{"compound": "m-HfO2", "system": "(N_O + Ta_Hf) complex, charge -1, spin 1/2, on the O site with 4 Hf at a mean 2.20 Å, about C1 symmetry, nucleus: Hf with 6 O at 2.06 to 2.26 Å and 1 N at 2.11 Å, 3.48 Å from the atom with the most spin", "method": "PBEsol on HSE06 geometries", "remark": "hardly checked against measurements for such a metal; the isotropic part lacks core polarization", "isotropic ¹⁷⁷Hf hyperfine coupling a [MHz]": 16.1, "axial ¹⁷⁷Hf hyperfine coupling b (A∥ = a + 2b) [MHz]": -0.61}